Simulation summary

When Zr3Ir2RhIn3 (P-62m) is calculated with PET-MAD-S 1.6 (machine-learned potential), the volume is 18.8 Å³/atom.